Calculated properties

HfTa5Ni6Al6 in Cm, #8 was studied in r²SCAN (remark: the magnetic order is undecided), where its maximum magnetic moment on an individual atom equals 0.41 μ_B, its saturation magnetisation μ_0M_s equals 0.00 T, its magnitude of the spin polarization at the Fermi level equals 0.00 % and its lowest energy among non-FM spin configurations, referenced to FM equals -1 meV per magnetic atom. V2ReCo in Fm-3m, #225 was studied in r²SCAN, where its maximum magnetic moment on an individual atom equals 1.55 μ_B, its saturation magnetisation μ_0M_s equals 0.42 T, its magnitude of the spin polarization at the Fermi level equals 34 % and its lowest energy among non-FM spin configurations, referenced to FM equals 7 meV per magnetic atom. Within r²SCAN, Ti8Ga4N in P4/mbm (remark: the magnetic order is undecided) is found to have a maximum magnetic moment on an individual atom of 0.18 μ_B, a saturation magnetisation μ_0M_s of 0.05 T, a magnitude of the spin polarization at the Fermi level of 20 % and a lowest energy among non-FM spin configurations, referenced to FM of 0.9 meV per magnetic atom. Within r²SCAN, Ta3MoCo2B4 in Pmm2 is found to have a maximum magnetic moment on an individual atom of 0.59 μ_B, a saturation magnetisation μ_0M_s of 0.00 T, a magnitude of the spin polarization at the Fermi level of 0.00 % and a lowest energy among non-FM spin configurations, referenced to FM of -7 meV per magnetic atom.